Crystal  Functional  Remark  E_th (thermochemical, 0 K) [eV]
the gas-phase dissociative ionization e⁻ + ZrCl2(NEt2) → ZrCl(NEt2) + Cl⁺ + 2 e⁻  PBE0-D3(BJ)//ωB97X-D3(BJ)  not checked against measurements; a ground state's spin is unsure  18.32